{"formula": "ZnY2Te", "sg": "R-3m", "xc": "r²SCAN+rVV10", "product of resistivity and electron mean free path along the least favourable axis [×10⁻¹⁶ Ω m²]": 30.1}
{"formula": "Sn2AsSe4", "sg": "Cc", "xc": "r²SCAN+rVV10", "product of resistivity and electron mean free path along the least favourable axis [×10⁻¹⁶ Ω m²]": 198}
{"formula": "GaZn2BaSi", "sg": "I4mm", "xc": "r²SCAN", "product of resistivity and electron mean free path along the least favourable axis [×10⁻¹⁶ Ω m²]": 22.6}
{"formula": "Pd5IrTi6", "sg": "Immm", "xc": "r²SCAN", "product of resistivity and electron mean free path along the least favourable axis [×10⁻¹⁶ Ω m²]": 13.4}
{"formula": "Rh6MgAs4", "sg": "P-6m2", "xc": "r²SCAN", "product of resistivity and electron mean free path along the least favourable axis [×10⁻¹⁶ Ω m²]": 23.4}
{"formula": "LaZn12", "sg": "I4/mmm", "xc": "r²SCAN", "product of resistivity and electron mean free path along the least favourable axis [×10⁻¹⁶ Ω m²]": 21.3}
{"formula": "Y2IrGe2", "sg": "P4/mbm", "xc": "r²SCAN", "product of resistivity and electron mean free path along the least favourable axis [×10⁻¹⁶ Ω m²]": 21.7}
{"formula": "Sn3Mg5Sr", "sg": "Cmcm", "xc": "r²SCAN", "product of resistivity and electron mean free path along the least favourable axis [×10⁻¹⁶ Ω m²]": 222}
{"formula": "Ta4AuCo2Se12", "sg": "C2/m", "xc": "r²SCAN+rVV10", "product of resistivity and electron mean free path along the least favourable axis [×10⁻¹⁶ Ω m²]": 193}
{"formula": "Zn2Rh3La", "sg": "P6/mmm", "xc": "r²SCAN", "product of resistivity and electron mean free path along the least favourable axis [×10⁻¹⁶ Ω m²]": 20.0}
{"formula": "Ir3Rh2Mo4", "sg": "C2/m", "xc": "r²SCAN", "product of resistivity and electron mean free path along the least favourable axis [×10⁻¹⁶ Ω m²]": 12.4}
{"formula": "SnRh2Si", "sg": "Pmmn", "xc": "r²SCAN", "product of resistivity and electron mean free path along the least favourable axis [×10⁻¹⁶ Ω m²]": 22.8}
{"formula": "Rh3NbTi2", "sg": "P4/mmm", "xc": "r²SCAN", "product of resistivity and electron mean free path along the least favourable axis [×10⁻¹⁶ Ω m²]": 13.9}
{"formula": "Cu16MgY2", "sg": "R3m", "xc": "r²SCAN", "product of resistivity and electron mean free path along the least favourable axis [×10⁻¹⁶ Ω m²]": 12.1}
{"formula": "Zn15Ag4Pd", "sg": "P4/mmm", "xc": "r²SCAN", "product of resistivity and electron mean free path along the least favourable axis [×10⁻¹⁶ Ω m²]": 10.8}
{"formula": "FeTi3As2", "sg": "P-4m2", "xc": "r²SCAN", "product of resistivity and electron mean free path along the least favourable axis [×10⁻¹⁶ Ω m²]": 27.9}
{"formula": "AlCo2Mg3La2", "sg": "Cm", "xc": "r²SCAN", "product of resistivity and electron mean free path along the least favourable axis [×10⁻¹⁶ Ω m²]": 27.3}
{"formula": "CrHfSi", "sg": "Pnma", "xc": "r²SCAN", "product of resistivity and electron mean free path along the least favourable axis [×10⁻¹⁶ Ω m²]": 71.5}
{"formula": "IrRhNbTa", "sg": "I-4m2", "xc": "r²SCAN", "product of resistivity and electron mean free path along the least favourable axis [×10⁻¹⁶ Ω m²]": 10.4}
{"formula": "Ta2ZrTe6", "sg": "C2/m", "xc": "r²SCAN+rVV10", "product of resistivity and electron mean free path along the least favourable axis [×10⁻¹⁶ Ω m²]": 69.8}
{"formula": "ZnMgSc2", "sg": "P4/mmm", "xc": "r²SCAN", "product of resistivity and electron mean free path along the least favourable axis [×10⁻¹⁶ Ω m²]": 16.8}
{"formula": "Fe6NbTi5", "sg": "Immm", "xc": "r²SCAN", "product of resistivity and electron mean free path along the least favourable axis [×10⁻¹⁶ Ω m²]": 11.5, "spin polarization P of the electric current [%]": 18}
{"formula": "CrLa2C2", "sg": "C2/m", "xc": "r²SCAN", "product of resistivity and electron mean free path along the least favourable axis [×10⁻¹⁶ Ω m²]": 98.4}
{"formula": "Ir3Ho5", "sg": "P63/mcm", "xc": "r²SCAN", "product of resistivity and electron mean free path along the least favourable axis [×10⁻¹⁶ Ω m²]": 34.2}
{"formula": "Al4Fe2Y3", "sg": "P-1", "xc": "r²SCAN", "product of resistivity and electron mean free path along the least favourable axis [×10⁻¹⁶ Ω m²]": 30.4, "spin polarization P of the electric current [%]": 44}
{"formula": "Mg5Pt", "sg": "Pmma", "xc": "r²SCAN", "product of resistivity and electron mean free path along the least favourable axis [×10⁻¹⁶ Ω m²]": 14.9}
{"formula": "Mn2YCaO6", "sg": "Pmn21", "xc": "r²SCAN+U", "product of resistivity and electron mean free path along the least favourable axis [×10⁻¹⁶ Ω m²]": 45.4, "spin polarization P of the electric current [%]": 100}
{"formula": "Zn2Mg3La2", "sg": "C2/m", "xc": "r²SCAN", "product of resistivity and electron mean free path along the least favourable axis [×10⁻¹⁶ Ω m²]": 27.3}
{"formula": "TlCr2OsO8", "sg": "Cmmm", "xc": "r²SCAN+U", "product of resistivity and electron mean free path along the least favourable axis [×10⁻¹⁶ Ω m²]": 85.2}
{"formula": "Cr4Mo5", "sg": "I4/mmm", "xc": "r²SCAN", "product of resistivity and electron mean free path along the least favourable axis [×10⁻¹⁶ Ω m²]": 20.5}
{"formula": "Ga2CrHf6", "sg": "P-62m", "xc": "r²SCAN", "product of resistivity and electron mean free path along the least favourable axis [×10⁻¹⁶ Ω m²]": 38.9}
{"formula": "Sc3Ni8Cu", "sg": "R3m", "xc": "r²SCAN", "product of resistivity and electron mean free path along the least favourable axis [×10⁻¹⁶ Ω m²]": 13.1}